Calculated properties

1. C3H6N10Se3 (space group P1), under 2 GPa pressure: HSE06+D3(BJ) theoretical band gap Eg 0.77 eV
2. MgTcF6 (space group R-3): GGA-PBEsol theoretical band gap Eg 0.00 eV
3. Sn4AuK3 (space group Pmmn): HSE06 hybrid DFT theoretical band gap Eg 0.96 eV
4. CuCs2AsCl6 (space group Fm-3m): GGA-PBEsol (remark: doubtful) theoretical band gap Eg 0.44 eV
5. Pb2CdSnS4 (space group R-3m), on the lattice of Pb2CdSnSe4: HSE06 hybrid DFT theoretical band gap Eg 1.06 eV
6. ReLaRb2N4 (space group I-4): HSE06 hybrid DFT (remark: doubtful: the step to a band edge, which was taken from another method's bands, may not hold here) theoretical band gap Eg 2.92 eV
7. CdSn2S3 (space group I4/mmm), I4mm site ordering: GGA-PBEsol theoretical band gap Eg 0.00 eV
8. Al5AgTi4 (space group P4/mmm): TPSS theoretical band gap Eg 0.00 eV
9. Au3K2CsC6 (space group C2/m): evGW0@r²SCAN theoretical band gap Eg 3.87 eV
10. InYb3C (space group Pm-3m), uniaxial strain ∥ [111]: -1.5%, transverse dimensions constant: WC theoretical band gap Eg 0.00 eV
11. AlGa5N6 (space group Pmm2): DSH theoretical band gap Eg 3.75 eV
12. Al4GaP4As (space group R3m), in the unit cell of GaAl4P4Sb: HSE06 hybrid DFT theoretical band gap Eg 2.20 eV
13. SnPt2STe4Se (space group Cm), +4.5% shear strain between [001] and [010]: SG4 theoretical band gap Eg 0.00 eV
14. VHf3C3N (space group R3m): HSE06 hybrid DFT theoretical band gap Eg 0.00 eV
15. Pd6CoCr (space group P4/mmm): GGA-PBEsol (remark: not the ground state) theoretical band gap Eg 0.00 eV
16. C20H16Br2 (space group P-1), under 4.5 GPa pressure: r²SCANh theoretical band gap Eg 3.67 eV